{"formula": "Al2Cu2MgCa", "sg": "P-3m1", "xc": "DFT (LDA)", "calculated bandgap [eV]": 0.00}